Computed values

Within DFT (r2SCAN), Ca2AlSi2 (P4/mbm) is found to have a calcium 3d density of states at the Fermi energy per eV per calcium atom of 0.44, an aluminum 3p density of states at the Fermi energy per eV per aluminum atom of 0.27 and a silicon 3p density of states at the Fermi energy per eV per silicon atom of 0.33. SrCo6Ga12 (R-3m) was studied in DFT (r2SCAN), where its strontium 4d density of states at the Fermi energy per eV per strontium atom equals 0.14, its cobalt 3d density of states at the Fermi energy per eV per cobalt atom equals 0.90, its gallium 4s density of states at the Fermi energy per eV per gallium atom equals 0.049 and its gallium 4p density of states at the Fermi energy per eV per gallium atom equals 0.23. Within DFT (r2SCAN), Sc6Mg5In (Cmmm) is found to have a scandium 3d density of states at the Fermi energy per eV per scandium atom of 1.41, an indium 5s density of states at the Fermi energy per eV per indium atom of 0.011 and an indium 5p density of states at the Fermi energy per eV per indium atom of 0.24. V6C2N (P-31m) was studied in DFT (r2SCAN), where its vanadium 3d density of states at the Fermi energy per eV per vanadium atom equals 0.64, its carbon 2p density of states at the Fermi energy per eV per carbon atom equals 0.045 and its nitrogen 2p density of states at the Fermi energy per eV per nitrogen atom equals 0.055.